formula & space group & system & theory & remark & result \\
\hline
monoclinic hafnia & - & Hf-site Re (ReHf), total spin moment of 2 μB in the -1 charge state and 3 μB in the -2 charge state & HISS & a lower electronic state was found; one charge is never the lowest (negative U); the spin is unsure; such values missed their lab check & reorganisation energy λ for q = -1, starting at the q = -2 equilibrium geometry 2.55 eV \\
OH-terminated amorphous Al2O3 (7.2 OH nm⁻²) & - & butanoic acid adsorbed, 1.11 nm² surface unit cell, gas-phase pressure of 10 Pa & transition-state theory on ωB97M-V//r²SCAN+rVV10 & not checked against measurements; one patch of a glass that a learned potential made; the slab has a lower form & log10 of the equilibrium fractional coverage by the intact molecule at 250 °C, ignoring reactions -0.8 \\
bulk InAs (F-43m) in which 1.56% of the arsenic sites are occupied by carbon (impurity density 2.8×10²⁰ cm⁻³) & - & periodically repeated neutral impurity, at the pure host's r2SCAN+rVV10 lattice constants, SOC not included & DFT (r2SCAN) & not checked against measurements & host-core-aligned shift of the valence band maximum (VBM) with doping 0.014 eV; band-unfolding weight of the VBM state 99 %; carbon character of the valence band edge 1.1 %; doping-induced conduction band edge shift (aligned at the host cores) -0.029 eV; conduction-band-edge spectral weight after doping 98 %; C character of the CBM 1.1 % \\
LuAl2 & No. 227 & Lu-rich by 0.2 at.% & r²SCAN + transition-state theory with r²SCAN vibrations & this method missed its lab check on diffusion in compounds; a lower path may exist & activation energy for net-transport (not tracer) diffusion of Al at 300 °C 1.98 eV; base-10 logarithm of the net-transport diffusion coefficient of aluminum, as distinct from its tracer value, in cm²/s at 100 °C -29.0; base-10 logarithm of the net-transport diffusion coefficient of aluminum, as distinct from its tracer value, in cm²/s at 300 °C -19.7; base-10 logarithm of the net-transport diffusion coefficient of aluminum, as distinct from its tracer value, in cm²/s at 400 °C -17.1; pre-exponential factor of the net-transport (not tracer) diffusion coefficient of Al 0.005 cm²/s; activation volume ΔV* of the net-transport diffusion coefficient of Al (not the tracer coefficient) 0.67 atomic volumes \\
bare Cu(111) & - & reaction CF3C2H4SH → C3H4F3S* + H* (by C-H scission), 0.88 nm² cell & r²SCAN+rVV10 & not checked against measurements & E(adsorbed products) − E(separated reactants), with the surface annealed -0.48 eV \\
TaN & P-6m2 & F migration by the interstitial mechanism, in the fastest direction, along [001], under 1 bar of F2, as if the solution stayed dilute and no compound formed & r²SCAN+rVV10 + harmonic transition-state theory on rescaled r²SCAN geometries and vibrations & not checked against measurements; a lower path may have been missed & log₁₀ of the permeability Φ (atoms m⁻¹ s⁻¹) at 100 °C -45.0; log₁₀ of the permeability Φ (atoms m⁻¹ s⁻¹) at 400 °C -17.0; log₁₀ of the permeability Φ (atoms m⁻¹ s⁻¹) at 800 °C -4.0 \\
polar orthorhombic (Pca21) HfO2 with Ni on 6.25% of the cation sites and compensating vacancies on 3.12% of the O sites & - & stress-free, one quasi-random Hf30Ni2O62 cell, single domain, axis 1 the long one and 3 along the polarization as counted from fluorite & DFT-PBEsol & not checked against measurements & C44 77 GPa; C55 78 GPa; C66 106 GPa \\
CoSi2(111) (bare, Si-Co-Si termination) & - & surface Si atom (bonded to 2 Co and Si, and to F and C of the adsorbate; 0.3 Å above the adsorbate-free surface's top heavy atom) beside reacted CF (split into C (on Si) and F (on Si)), areal coverage of 0.91 per square nanometer & r²SCAN on r²SCAN+rVV10 geometries & other products may be lower & atoms-in-molecules (AIM) charge on Si in the ground state 1.71 e; QTAIM charge of Si in the presence of the core hole, including the hole's charge 0.95 e \\
amorphous Ga-Zn oxide (Ga:Zn = 1:2) & - & O atom (bonded to 1 Ga and 2 Zn at 1.83 to 2.00 Å), defect-free, quenched sample 2 & r²SCAN with semicore states & such values missed their lab check; a learned potential made the glass & oxygen-17 quadrupolar coupling C_Q 5.16 MHz \\
InGaZnO4 & P2/m & Fe on Ga's site, with its cations ordered, net spin 4 μB at charge +1 and 5 μB at charge 0 & hybrid DFT (HSE06) & such values missed their lab check & emission linewidth at 0 K for electron capture by the +1 charge state 0.61 eV \\
wurtzite Al0.67Sc0.33N with Ti on 8.33% of the cation sites and C on 8.33% of the anion sites & - & zero stress, one Al28Sc16Ti4C4N44 special quasirandom structure (SQS) & DFT (LDA) & the same calculation in r2SCAN+rVV10 missed its lab check & square of the thickness-mode electromechanical coupling factor k_t 32.3 % \\
the gas-phase silylation MoF5 + Si2H6 → Mo(SiH3)F4 + SiH3F & - & - & PW6B95-D3(BJ)//ωB97X-D3(BJ) & not checked against measurements & enthalpy of reaction at 298 K -62.4 kJ/mol \\
Br substitutional at the Se site of freestanding single-layer 1T-PtSe2 & - & - & dielectric-dependent range-separated hybrid r²SCAN & - & highest accessible stable charge state q 1 e; lowest stable charge state -1 e \\
B-doped layered hexagonal AlN (16.7% of cation sites, layers held flat) & - & zero stress, one Al40B8N48 special quasirandom structure (SQS) & DFT-PBEsol & not checked against measurements & lattice constant a 3.134 angstrom; unit-cell dimension along the c axis 4.482 angstrom \\
Mo (molybdenum) & No. 229 & vacancy-mediated Nb diffusion, substitutional on the Mo site, paired with V_Mo & RPBE on r²SCAN geometries & not checked against measurements & activation energy for migration in three dimensions 1.21 eV; highest saddle-point energy for solute jumps, relative to the most stable solute–vacancy pair 1.04 eV; vacancy–solute binding energy, positive for attraction -0.02 eV \\
gaseous Zr(NEt2) & - & name: (diethylamido)zirconium & ωB97X-D3(BJ) & a ground state's spin is unsure & Hirshfeld partial charge on zirconium 0.08 e; NEt2 ligand charge (Hirshfeld) -0.08 e; Hirshfeld atomic spin population of zirconium 0.99; Hirshfeld spin population on the NEt2 ligand 0.01 \\
(0001)-oriented β-Si3N4 with 6.0 NH2 and 6.0 NH surface species per nm² & - & band of the antisymmetric Si-N stretch of NH bonded to two Si (one mode per cell) at the reacting site after the step N-H* + SiMe3(NMe2) → N-SiMe2(NMe2)* + CH4, cell covering 1.5 square nanometres & r²SCAN+rVV10 & not checked against measurements; the product may have lower forms & infrared intensity I_⊥ (per cell, field perpendicular to the surface plane) 130 km/mol \\
gaseous SiF3(O2CH) & - & name: trifluoro(formato)silane & binary-encounter-Bethe (BEB) theory on Hartree-Fock orbitals with an ωB97M-V threshold & not checked against measurements & peak total electron-impact ionisation cross-section 8.74 Å²; electron impact energy at maximum σ_ion 113 eV \\
Cu substituting for W in amorphous WN & - & average over sites & DFT (r2SCAN) & not checked against measurements; a learned potential made the glass; some hops differ from the host atom's; only 2 sites gave a value; sites were chosen for an easy hop of the host's atom & attractive interaction energy with a neighbouring W vacancy (negative if repulsive) -0.03 eV \\
cubic diamond (carbon) & - & N interstitial (N_{i}), charge +1, C2 but nearly C2v symmetry, local vibrational mode: the 3rd highest of 3 & DFT (r2SCAN) & - & fraction of the mode's kinetic energy localized on the defect's N atom 0.43; kinetic energy distribution (KED) fraction for one carbon atom 1.39 Å from the defect's nitrogen 0.29; kinetic energy distribution (KED) fraction for one carbon atom 1.40 Å from the defect's nitrogen 0.15; vibration angle of the defect's N atom from a ⟨110⟩ direction 4 deg \\
amorphous InGaZnO_x (In/Ga/Zn molar ratio 2/2/1) & - & O atom (bonded to 3 In and 1 Zn at 1.96 to 2.36 Å), undefected host, quenched structure no. 7 & HSE06 on r²SCAN geometries & such values missed their lab check; a learned potential made the glass & oxygen-17 quadrupolar coupling C_Q -3.38 MHz \\
Si (silicon) & - & Mo interstitial (Mo_{i}), total spin moment of 1 μB in the +1 charge state and 0 μB in the 0 charge state & DD-r²SCAN & such values missed their lab check & emission linewidth at 0 K for electron capture by the +1 charge state 0.11 eV; emission bandwidth at 0 K for hole capture by a center of charge 0 0.11 eV \\
NH2O⁻ attack on a Si(GeH3)(OH)2-GeH3 cluster representing SiGe with Si–Ge bond rupture in aqueous medium & - & associative attack at 1 molar etchant, with 3 more water molecules included explicitly & r²SCAN-D4/SMD//B3LYP-D4 & this method missed its lab check & relative Gibbs energy of the post-reaction complex (25 °C, separated reactants as zero) -97.2 kJ/mol \\
free-standing (101) slab of polar orthorhombic (Pca21) ZrO2 with 7 cation layers & - & bulk polarization along c, pristine surfaces & r²SCAN on r²SCAN+rVV10 geometries & not checked against measurements; includes the effect of the field from its faces' net charge; it may have no barrier to the lower form; only metastable & surface excess energy per unit area relative to the parent crystal, averaged over both sides 1.888 J/m²; excess energy over the monoclinic bulk crystal (space group P21/c) 674.1 meV per cation \\
Al3Sc & Pm-3m & Cl trapped at a vacancy of Al & r²SCAN+rVV10 on rescaled r²SCAN geometries & not checked against measurements & log₁₀(N_vac/N_host) for a trapped Cl fraction of 0.5 at T = 100 °C -48.0; log₁₀(N_vac/N_host) for a trapped Cl fraction of 0.5 at T = 400 °C -27.0; log₁₀(N_vac/N_host) for a trapped Cl fraction of 0.5 at T = 800 °C -17.2 \\
interfacial Bi in the Cu(111)/N-TiN(111) coincidence interface (N-terminated TiN) & - & interfacial solute density of one atom per 0.66 nm², 4:3 surface cells in coincidence at 30°, TiN side strained by -2.4% and -2.4% & DFT (r2SCAN) & not checked against measurements; an idealized interface, with no sites tried inside the TiN & segregation energy at the most stable site, relative to a substitutional site in bulk Cu (negative = favorable segregation) 0.19 eV \\
a-HfO2/a-SiO2 capacitor with TiN(001) top and bottom electrodes and an extra 1.7 O atoms per nm² & - & O atom (bonded to 3 Hf at 2.05 to 2.25 Å; 2.8 Å from the defect's centre; 4.3 Å into the amorphous HfO2 from the electrode's outer plane) at N on O's site (2.0 Å into the amorphous HfO2 from the electrode's outer plane) in a stack & r²SCAN ΔSCF & atoms' shifts narrowly missed their lab check; one small model of the interface & defect-induced shift in the O 1s binding energy of the same atom -0.18 eV \\
LuCu2 & Imma & r2SCAN structure, axes a < b < c & r²SCAN + spin-orbit coupling + Boltzmann transport with a constant mean free path & the same calculation in r2SCAN missed its lab check & apparent carrier conc. n_Hall at 295 K (from magnitude of avg. R_H) 15.6 ×10²² cm⁻³; Hall mobility per nm of mean free path at 295 K 0.335 cm²/(V s) \\
Mo6TlSe8 & No. 148 & geometry optimized at the r²SCAN level & HSE06 + Boltzmann transport with a constant mean free path & the same calculation in r2SCAN missed its lab check & apparent carrier conc. n_Hall at 295 K (from magnitude of avg. R_H) 1.00 ×10²² cm⁻³; Hall mobility per nm of mean free path at 295 K 1.21 cm²/(V s) \\
aqueous half-reaction [RuOF3(OH)(H2O)] + 2 H⁺ + 2 e⁻ ⇌ [RuF3(OH)(H2O)2] & - & - & ωB97M-V/SMD//B3LYP-D4 with no outer waters & this method missed its lab check; the method's mean absolute error on like measurements is 0.49 V & standard redox potential (vs. SHE) 1.79 V \\
amorphous InGaZnO_x (In/Ga/Zn molar ratio 10/1/1) & - & In atom (bonded to 5 O at 2.02 to 2.28 Å), undefected host, quenched structure no. 3 & HSE06 on r²SCAN geometries & such values missed their lab check, which had only other elements; a learned potential made the glass & ¹¹⁵In NMR quadrupolar coupling parameter C_Q -375 MHz \\
low quartz (silica) & - & Si-site Bi (BiSi), most stable configuration of each charge state & hybrid DFT (HSE06) & not checked against measurements & formation enthalpy change ΔH_f of the defect (q = +1, E_F = E_VBM) at -1.5% hydrostatic volumetric strain 14 meV; formation enthalpy change ΔH_f of the defect (q = +1, E_F = E_VBM) at +1.5% hydrostatic volumetric strain -6 meV; change in defect formation energy at -2% biaxial strain in the (001) plane for charge state +1, with the Fermi level at the VBM 18 meV; change in defect formation energy at +2% biaxial strain in the (001) plane for charge state +1, with the Fermi level at the VBM 6 meV; change in defect formation energy at -1% strain under uniaxial stress along [100] for charge state +1, most favorable orientation, Fermi level at the VBM -21 meV; change in defect formation energy at +1% strain under uniaxial stress along [100] for charge state +1, most favorable orientation, Fermi level at the VBM -4 meV \\